First-principles data

r2SCAN+rVV10 run on monoclinic CsUVO₆ (space group P2₁/c, monoclinic) finished: ΔH_f = -2.96 eV atom⁻¹